Relaxed structures from a DFT study of Al on La's site next to Sr on La's site in La2O3 (P-3m1)

They can include metastable forms, forms that only their symmetry keeps from distorting, and reference structures, such as a clean host or a free molecule. Many lattices were held, and may come from another functional. Learned potentials proposed many of the starting structures, and made any amorphous part.

A supercell with the defect (1 Al, 26 La, 42 O and 1 Sr atoms, charge -1), relaxed in r2SCAN:
70
Lattice="9.8381 -3.408 0 1.9676 -10.224 -6.127 -1.9676 10.224 -6.127" pbc="T T T"
La 1.988 -1.123 -10.801
La 5.903 -1.147 -10.798
La 7.887 -4.591 -10.746
La 0.031 2.289 -10.747
O 3.932 -2.278 -10.142
O 7.927 -2.256 -10.114
O 5.938 1.14 -10.099
O 9.904 -5.687 -10.016
O 1.939 1.146 -10.04
O 5.902 -1.142 -8.357
O 7.886 2.292 -8.357
O 5.918 -7.959 -8.312
O 7.872 -4.558 -8.305
O 3.922 -4.543 -8.322
O 0.018 2.352 -8.313
O 3.937 2.368 -8.289
O 9.76 -8 -8.234
O 1.985 -1.098 -8.249
La 1.943 -5.715 -7.655
La 5.9 -5.681 -7.672
La 3.94 -2.269 -7.694
La 7.906 -2.259 -7.683
La 1.979 1.196 -7.651
La 5.897 1.161 -7.68
La 7.777 -9.22 -7.62
La 9.852 -5.705 -7.649
La 0.03 4.658 -7.643
La 3.899 4.687 -7.645
O 9.714 -10.336 -6.217
O 1.947 -3.503 -6.234
O 5.897 -3.389 -6.189
O 9.726 -3.301 -6.151
O 4.047 0.101 -6.222
O 1.958 3.586 -6.231
O 3.944 -6.801 -6.13
O 7.832 -0.006 -6.135
O 5.886 -9.889 -5.984
O 7.838 -6.747 -6.041
O 5.943 3.357 -6.042
O -0.268 6.585 -6
O 4.224 6.634 -6.021
La 3.915 -4.522 -4.752
Sr 1.951 -1.093 -4.798
La 5.898 -1.133 -4.754
La 1.944 5.673 -4.667
La 5.909 -7.912 -4.614
La 9.829 -7.895 -4.643
La 7.888 -4.548 -4.613
La -0.032 2.23 -4.573
La 3.97 2.252 -4.625
La 7.853 2.255 -4.591
O 3.938 -2.26 -4.155
O 9.861 -5.659 -3.956
O 2.003 -5.647 -3.992
O 1.969 1.175 -3.968
O 3.91 4.511 -3.951
O 5.833 -5.554 -3.92
O 7.79 -2.237 -3.898
O 5.862 1.015 -3.886
O 0.006 4.48 -3.902
Al 3.917 -2.262 -2.355
O 7.931 -4.577 -2.169
O 3.906 -4.051 -2.124
O 5.476 -1.404 -2.075
O -0.018 2.177 -2.11
O 2.398 -1.372 -2.029
La 9.979 -5.693 -1.541
La 7.77 -2.318 -1.493
La 2.03 1.047 -1.544
O 0.16 -0.119 -0.048

A supercell with the defect (1 Al, 26 La, 42 O and 1 Sr atoms, charge -1), relaxed in HSE06:
70
Lattice="9.8381 -3.408 0 1.9676 -10.224 -6.127 -1.9676 10.224 -6.127" pbc="T T T"
La 1.983 -1.107 -10.775
La 5.919 -1.145 -10.775
La 7.883 -4.602 -10.736
La 0.039 2.29 -10.721
O 3.934 -2.281 -10.147
O 7.937 -2.261 -10.106
O 5.936 1.136 -10.094
O 9.914 -5.689 -10.009
O 1.944 1.154 -10.023
O 5.903 -1.146 -8.358
O 7.878 2.296 -8.356
O 5.92 -7.948 -8.311
O 7.874 -4.567 -8.306
O 3.911 -4.547 -8.326
O 0.022 2.347 -8.305
O 3.942 2.375 -8.294
O 9.754 -8.004 -8.239
O 1.988 -1.092 -8.227
La 1.934 -5.717 -7.661
La 5.895 -5.671 -7.679
La 9.853 -5.719 -7.658
La 3.947 -2.278 -7.707
La 7.909 -2.268 -7.682
La 1.993 1.21 -7.656
La 5.892 1.159 -7.683
La 3.893 4.7 -7.658
La 7.768 -9.229 -7.627
La 0.027 4.662 -7.647
O 1.967 3.641 -6.262
O 9.672 -10.363 -6.231
O 1.928 -3.532 -6.242
O 5.879 -3.39 -6.217
O 4.063 0.131 -6.225
O -1.75 10.077 -6.169
O 3.932 -6.791 -6.12
O 9.699 -3.289 -6.13
O 7.809 -0.021 -6.128
O 5.877 -9.855 -5.996
O 7.845 -6.736 -6.018
O 5.944 3.343 -6
O -0.28 6.551 -6.008
O 4.264 6.623 -6.046
La 3.906 -4.528 -4.75
Sr 1.943 -1.079 -4.808
La 5.895 -1.127 -4.756
La 1.929 5.66 -4.653
La 5.917 -7.907 -4.611
La 9.823 -7.885 -4.626
La 7.893 -4.555 -4.602
La -0.051 2.216 -4.551
La 3.984 2.255 -4.608
La 7.849 2.254 -4.589
O 3.93 -2.258 -4.188
O 1.992 -5.655 -3.99
O 9.866 -5.659 -3.954
O 1.966 1.191 -3.975
O 5.829 -5.547 -3.925
O 7.776 -2.242 -3.895
O 5.859 1.011 -3.879
O 0.001 4.468 -3.897
O 3.906 4.521 -3.944
Al 3.908 -2.26 -2.388
O 7.943 -4.584 -2.173
O 3.899 -4.049 -2.159
O 2.395 -1.367 -2.052
O 5.466 -1.403 -2.104
O -0.027 2.168 -2.106
La 9.992 -5.69 -1.548
La 7.75 -2.322 -1.503
La 2.032 1.05 -1.549

A supercell with the defect (1 Al, 26 La, 42 O and 1 Sr atoms, charge -1), relaxed in PBEsol:
70
Lattice="9.8381 -3.408 0 1.9676 -10.224 -6.127 -1.9676 10.224 -6.127" pbc="T T T"
La 5.924 -1.15 -10.77
La 1.984 -1.1 -10.768
La 7.884 -4.607 -10.739
La 0.039 2.291 -10.721
O 3.935 -2.282 -10.139
O 7.935 -2.265 -10.101
O 5.932 1.13 -10.092
O 9.917 -5.69 -10.008
O 1.947 1.159 -10.018
O 5.906 -1.147 -8.358
O 7.873 2.298 -8.359
O 5.925 -7.947 -8.313
O 7.878 -4.572 -8.309
O 3.91 -4.549 -8.326
O 0.021 2.348 -8.312
O 3.944 2.379 -8.295
O 9.749 -8.005 -8.241
O 1.989 -1.088 -8.237
La 1.928 -5.715 -7.657
La 5.897 -5.668 -7.678
La 9.861 -5.719 -7.657
La 3.946 -2.28 -7.703
La 7.911 -2.274 -7.679
La 1.994 1.214 -7.652
La 5.889 1.155 -7.682
La 3.884 4.702 -7.659
La 7.769 -9.234 -7.627
La 0.026 4.662 -7.65
O 1.925 -3.529 -6.257
O 1.962 3.651 -6.269
O 9.666 -10.368 -6.232
O 5.885 -3.397 -6.225
O 4.065 0.137 -6.231
O -1.746 10.078 -6.167
O 3.934 -6.795 -6.116
O 9.702 -3.284 -6.132
O 7.807 -0.023 -6.122
O 5.862 -9.853 -6.002
O 7.848 -6.736 -6
O 5.943 3.341 -5.979
O -0.28 6.544 -6.017
O 4.264 6.622 -6.046
La 3.905 -4.535 -4.759
Sr 1.943 -1.073 -4.791
La 5.903 -1.128 -4.761
La 5.917 -7.904 -4.613
La 9.815 -7.885 -4.627
La 7.892 -4.559 -4.603
La -0.053 2.218 -4.551
La 3.99 2.258 -4.608
La 7.846 2.254 -4.591
La 1.926 5.657 -4.648
O 3.934 -2.261 -4.207
O 1.986 -5.653 -3.994
O 1.969 1.199 -3.97
O 9.866 -5.66 -3.949
O 5.829 -5.548 -3.926
O 7.78 -2.247 -3.894
O 5.86 1.009 -3.878
O -0.002 4.472 -3.892
O 3.904 4.525 -3.94
Al 3.909 -2.261 -2.394
O 7.94 -4.586 -2.172
O 3.896 -4.064 -2.173
O 2.383 -1.359 -2.073
O 5.48 -1.4 -2.113
O -0.03 2.172 -2.11
La 9.994 -5.688 -1.546
La 7.752 -2.322 -1.502
La 2.032 1.057 -1.544

A supercell with the defect (1 Al, 26 La, 42 O and 1 Sr atoms, charge -1), relaxed in RPBE:
70
Lattice="9.8381 -3.408 0 1.9676 -10.224 -6.127 -1.9676 10.224 -6.127" pbc="T T T"
La 7.883 -4.592 -10.75
La 1.988 -1.119 -10.812
La 5.902 -1.148 -10.808
La 0.03 2.292 -10.75
O 3.93 -2.278 -10.159
O 7.928 -2.256 -10.122
O 5.941 1.14 -10.105
O 9.905 -5.683 -10.023
O 1.939 1.149 -10.047
O 5.901 -1.145 -8.365
O 7.884 2.29 -8.351
O 5.922 -7.956 -8.305
O 7.87 -4.559 -8.309
O 3.921 -4.54 -8.33
O 0.017 2.351 -8.314
O 3.94 2.366 -8.293
O 9.76 -7.996 -8.237
O 1.986 -1.095 -8.246
La 1.943 -5.713 -7.658
La 5.897 -5.676 -7.675
La 9.852 -5.703 -7.654
La 3.941 -2.27 -7.703
La 7.905 -2.26 -7.686
La 1.98 1.201 -7.655
La 5.895 1.157 -7.682
La 7.783 -9.219 -7.618
La 0.029 4.653 -7.64
La 3.898 4.684 -7.643
O 9.723 -10.331 -6.22
O 1.948 -3.504 -6.233
O 5.893 -3.387 -6.194
O 9.721 -3.299 -6.151
O 4.052 0.102 -6.222
O 1.958 3.579 -6.236
O 3.943 -6.793 -6.131
O 7.826 -0.016 -6.137
O 5.887 -9.894 -5.982
O 7.844 -6.739 -6.035
O 5.941 3.351 -6.035
O -0.262 6.586 -5.999
O 4.216 6.634 -6.021
La 3.915 -4.523 -4.751
Sr 1.954 -1.092 -4.805
La 5.903 -1.134 -4.756
La 1.942 5.674 -4.678
La 5.912 -7.912 -4.62
La 9.831 -7.892 -4.642
La 7.89 -4.551 -4.613
La -0.032 2.226 -4.575
La 3.974 2.25 -4.625
La 7.853 2.257 -4.596
O 3.942 -2.259 -4.147
O 9.865 -5.656 -3.951
O 2.003 -5.646 -3.989
O 1.971 1.175 -3.967
O 3.906 4.509 -3.955
O 5.832 -5.553 -3.921
O 7.79 -2.239 -3.894
O 5.866 1.011 -3.884
O 0.004 4.476 -3.91
Al 3.92 -2.263 -2.33
O 7.932 -4.581 -2.162
O 3.906 -4.065 -2.1
O -0.016 2.178 -2.109
O 2.391 -1.366 -2.004
O 5.488 -1.399 -2.043
La 9.979 -5.692 -1.538
La 7.776 -2.319 -1.489
La 2.029 1.051 -1.544
O 0.159 -0.116 -0.051
